DFT results

formula	symmetry	case	theory	remark	result
tetragonal AuMoZr<sub>2</sub>	P4/mmm	-	DFT-r2SCAN	-	DOS within ~0.2 eV of E<sub>F</sub> 0.751 states/eV per atom; average Fermi velocity 4.119 10⁵ m/s
orthorhombic LiAg<sub>5</sub>	Pmmm	on the lattice of Ag5Cu	DFT-PBEsol	-	DOS within ~0.2 eV of E<sub>F</sub> 0.258 states/eV per atom
tetragonal Zn<sub>2</sub>NbTi<sub>3</sub>	P4/mmm	-	DFT-r2SCAN	-	DOS within ~0.2 eV of E<sub>F</sub> 1.077 states/eV per atom; C<sub>11</sub> 135.8 GPa; C<sub>12</sub> 143.0 GPa; C<sub>13</sub> 104.1 GPa; C<sub>33</sub> 139.2 GPa; C<sub>44</sub> 67.68 GPa
hexagonal PdSrSb	P-6m2	-	rev-vdW-DF2	-	DOS within ~0.2 eV of E<sub>F</sub> 0.522 states/eV per atom; average Fermi velocity 5.736 10⁵ m/s
3R-NbS2	R3m	+2.25% shear strain between [11-20] and [1-100]	rVV10	-	DOS within ~0.2 eV of E<sub>F</sub> 0.984 states/eV per atom; average Fermi velocity 2.084 10⁵ m/s; strain-induced change in total energy 1.673 meV/atom; shear stress τ 1.187 GPa
trigonal Ga<sub>2</sub>Mn<sub>3</sub>VC<sub>2</sub>	P3m1	-	DFT-HSE06	-	DOS within ~0.2 eV of E<sub>F</sub> 0.246 states/eV per atom; degree of spin polarisation around E<sub>F</sub> -25.97 %; maximum spin magnetic moment on a single atom 3.399 Bohr magnetons
orthorhombic MoSnGe<sub>2</sub>	Pmc2<sub>1</sub>	on the lattice of SnPbGe2	DFT-r2SCAN	-	DOS within ~0.2 eV of E<sub>F</sub> 0.265 states/eV per atom; degree of spin polarisation around E<sub>F</sub> 54.49 %; maximum spin magnetic moment on a single atom 1.821 Bohr magnetons
orthorhombic CrTa<sub>7</sub>	Cmmm	-	DFT-PBEsol	-	DOS within ~0.2 eV of E<sub>F</sub> 1.248 states/eV per atom; G<sub>Hill</sub> 60.30 GPa; Young's modulus (Voigt–Reuss–Hill average) 165.2 GPa; ν<sub>H</sub> 0.370; polycrystalline longitudinal sound velocity 4.242 km s⁻¹; polycrystalline transverse sound velocity 1.928 km s⁻¹
monoclinic GeSeTe	C2/m	-	rev-vdW-DF2	-	DOS within ~0.2 eV of E<sub>F</sub> 0.435 states/eV per atom; G<sub>Hill</sub> 7.29 GPa; Young's modulus (Voigt–Reuss–Hill average) 19.64 GPa; ν<sub>H</sub> 0.347
tetragonal HfTiSb	I4mm	on the lattice of TiNbSb	DFT (LDA)	-	DOS within ~0.2 eV of E<sub>F</sub> 0.940 states/eV per atom; average Fermi velocity 2.632 10⁵ m/s
1T-TiTe2	P-3m1	+0.5% uniaxial strain along [1-100]	GW (G0W0@PBEsol)	-	DOS within ~0.2 eV of E<sub>F</sub> 0.348 states/eV per atom; average Fermi velocity 4.051 10⁵ m/s
MgCrCl6	R-3	-	PBEsol+U	-	DOS within ~0.2 eV of E<sub>F</sub> 0.557 states/eV per atom; degree of spin polarisation around E<sub>F</sub> 91.54 %; maximum spin magnetic moment on a single atom 2.722 Bohr magnetons
trigonal Au<sub>2</sub>Pt<sub>3</sub>	P-3m1	+1% biaxial strain in the (11-20) plane	mBEEF	-	DOS within ~0.2 eV of E<sub>F</sub> 0.849 states/eV per atom; strain-induced change in total energy 2.846 meV/atom; mean in-plane normal stress in the tension-positive convention 3.038 GPa
tetragonal Mg<sub>2</sub>Si	P4/nmm	-	vdW-DF3-opt2	-	DOS within ~0.2 eV of E<sub>F</sub> 0.291 states/eV per atom
tetragonal Al<sub>7</sub>CdLa<sub>2</sub>	P4mm	-	DFT-PBEsol	doubtful: the average over energy may be far from the value at the Fermi level itself, and can even change the other way	DOS within ~0.2 eV of E<sub>F</sub> 0.475 states/eV per atom
tetragonal SnPb<sub>2</sub>SrO	P4/mmm	-	DFT-PBEsol	doubtful	DOS within ~0.2 eV of E<sub>F</sub> 0.207 states/eV per atom
V6AlSb	Pm-3	-	PBEsol+SOC	-	DOS within ~0.2 eV of E<sub>F</sub> 1.620 states/eV per atom
orthorhombic HfPSe	Immm	-	HISS	-	DOS within ~0.2 eV of E<sub>F</sub> 0.102 states/eV per atom
HgO	P63mc	on the lattice of CdO	DFT-HSE06	-	DOS within ~0.2 eV of E<sub>F</sub> 0.044 states/eV per atom
MgRuPdIn	F-43m	-	r2SCAN+D3(BJ)	-	DOS within ~0.2 eV of E<sub>F</sub> 0.387 states/eV per atom; average Fermi velocity 6.070 10⁵ m/s
orthorhombic NbHf<sub>2</sub>VC<sub>4</sub>	Cmmm	-	optPBE-vdW	-	DOS within ~0.2 eV of E<sub>F</sub> 0.416 states/eV per atom
orthorhombic Au<sub>5</sub>Ta	Cmmm	-	optB88-vdW	-	DOS within ~0.2 eV of E<sub>F</sub> 0.724 states/eV per atom
KTlSi	P-6m2	-	DFT-r2SCAN	-	DOS within ~0.2 eV of E<sub>F</sub> 0.077 states/eV per atom
orthorhombic Zn<sub>3</sub>Mo	Pmm2	on the lattice of MoPd3	rev-vdW-DF2	-	DOS within ~0.2 eV of E<sub>F</sub> 0.386 states/eV per atom; average Fermi velocity 4.401 10⁵ m/s